Calculated properties

formula	symmetry	case	method	ΔV_rel, 216-site supercell [Å3]	nearest defect atom–Ag distance [Å]	net atomic charge of the O defect atom from Bader analysis [e]
Ag	Fm-3m	interstitial O	r2SCAN meta-GGA	14.0	2.25	-1.06